Simulation summary

When Sr2Cu2In2Se5S [Cm, #8] is calculated with GGA-PBEsol, the ΔEf is -0.9 eV atom⁻¹.

We ran r²SCAN on Ca2PN3 [Cmce, #64] and found that its ΔEf is -1.3 eV atom⁻¹.

When NbIr [Pmma, #51] is calculated with HSE06 (remark: doubtful: it includes the strain energy of another functional's geometry), the ΔEf is -0.6 eV atom⁻¹.

When Ca2HgBr6 [C2/m] is calculated with LDA (remark: doubtful: it includes the strain energy of another functional's geometry), the ΔEf is -1.8 eV atom⁻¹.

When CuAgSn2Zn2Mn2Se8 [C2, #5] is calculated with SevenNet-0 (machine-learned potential), the ΔEf is -0.4 eV atom⁻¹.

We ran SevenNet-l3i5 (machine-learned potential) on Ru3Co3Ni2Al4 [P2/m] and found that its ΔEf is -0.4 eV atom⁻¹.

We ran MS0 on Mg4CdHgSe6 [P1, #1] (remark: doubtful: it includes the strain energy of another functional's geometry) and found that its ΔEf is -1.1 eV atom⁻¹.

When Ba4La4Sb3As [Amm2, #38] is calculated with GGA-PBEsol (remark: doubtful: it relaxed to a cell whose proportions differ from the given one's by over 8%), the ΔEf is -0.9 eV atom⁻¹.

We ran SG4 on Cu2HgGeTe2S2 [Pmn21] (remark: doubtful: it includes the strain energy of another functional's geometry) and found that its ΔEf is -0.1 eV atom⁻¹.

When CaCu5-type YCo5 is calculated with LDA (remark: doubtful: it includes the strain energy of another functional's geometry), the ΔEf is -0.1 eV atom⁻¹.

We ran rVV10 on a sheet of ZrSnPtS6 [Cm] (1 layer) and found that its ΔEf is -0.8 eV atom⁻¹.

We ran N12 on Y5GaGe3 [Cm, #8] (remark: doubtful: it includes the strain energy of another functional's geometry) and found that its ΔEf is -0.8 eV atom⁻¹.

We ran PET-OMat-S (machine-learned potential) on Zr2TiPd5 [I4/mmm, #139] and found that its ΔEf is -0.7 eV atom⁻¹.

When Sr2NH [R-3m, #166] is calculated with WC (remark: doubtful: it includes the strain energy of another functional's geometry), the ΔEf is -0.7 eV atom⁻¹.

We ran vdW-DF-C09 on LaCuO3 [Pbcm, #57] (remark: doubtful: it includes the strain energy of another functional's geometry) and found that its ΔEf is -2.2 eV atom⁻¹.

We ran r²SCAN on Ta4GaTe3SeS4 [R3m, #160] and found that its ΔEf is -0.9 eV atom⁻¹.

We ran LDA on TaMo5W3 [Imm2] (remark: doubtful: it includes the strain energy of another functional's geometry) and found that its ΔEf is 0.0 eV atom⁻¹.

When Mo2TaNb3Al2C6 [Pm, #6] is calculated with BEEF-vdW (remark: doubtful: it includes the strain energy of another functional's geometry), the ΔEf is -0.2 eV atom⁻¹.

We ran MACE-MPA-0 (machine-learned potential) on Fe8Co4Si3Ge [P-43m] and found that its ΔEf is -0.3 eV atom⁻¹.

We ran rev-vdW-DF2 on TaNb2WO8 [Imm2, #44] and found that its ΔEf is -2.4 eV atom⁻¹.

We ran r²SCAN on La2Pd6Zn [P-3m1] and found that its ΔEf is -0.8 eV atom⁻¹.

When Rb4PtAsP [C2/m] is calculated with MACE-MPA-0 (machine-learned potential), the ΔEf is -0.4 eV atom⁻¹.

When Si5Ge3Sn2 [Cm, #8] is calculated with GGA-PBEsol, the ΔEf is 0.1 eV atom⁻¹.

We ran r²SCAN on GaTaO4 [I4_1md, #109] and found that its ΔEf is -2.6 eV atom⁻¹.